Within r2SCAN+rVV10, Br2 on the bare copper (111) surface (coverage 1.14 per nm², reacted: split into 2 × Br (on Cu), 1 Br-Br bond opened) is found to have a Σq_Bader over the original adsorbate atoms of -0.89 e and a change in work function on adsorption (ΔΦ) of 0.03 eV.
Within LC-ωPBE-D3(BJ)/SMD//B3LYP-D4, combined attack by HF(aq) and H3O⁺(aq) on the SiON model cluster Si(NHSiH3)2(OH)-OSiH3 with rupture of the Si–O bond (with 3 extra water molecules treated explicitly, 1 mol L⁻¹ preassembled etchant, via an associative pathway) (remark: this method missed its lab check) is found to have a G(reactant complex) − G(separated reactants) at 25 °C of 14.9 kJ/mol, a Gibbs free energy of the first transition state (Si-F bond formation and H transfer) relative to the separated reactants at 25 °C of 34.4 kJ/mol, a ΔG(INT1, adduct) at 25 °C relative to separated reactants of -16.5 kJ/mol, a ΔG of TS2 vs. separated reactants (H transfer, 25 °C) of -1.0 kJ/mol, a G_rel of intermediate 2 (adduct, 25 °C, reference: reactants at infinite separation) of -30.3 kJ/mol and a free energy of the Si–O bond-forming transition state TS3 relative to the isolated reactants at 25 °C of -5.6 kJ/mol.
Si2Cl6 adsorbed on a full inhibitor layer of (dimethylamino)trimethylsilane (bound by SiMe3(NMe2) + H* → SiC3H9* + C2H7N; 0.7 per nm²) on methylated amorphous SiO2 (a model of SiOCH), with 2.8 Si-CH3 and 1.4 OH per nm² (1.45 nm² cell) was studied in r2SCAN+rVV10 (remark: one patch of a glass that a learned potential made; the slab may have a lower form), where its nearest-neighbour distance from the molecule's Cl to surface H equals 2.78 angstrom, its z-position of the precursor Si relative to the top heavy atom of the undisturbed layer equals 1.1 angstrom and its adsorbate net charge from Bader analysis equals 0.01 e.
Within rev-vdW-DF2, MoHCp(CO) adsorbed on Mo(110) (remark: this method missed its lab check) is found to have a formation energy referenced to solid Mo and gas-phase CH4, H2O and H2 of 4.06 eV.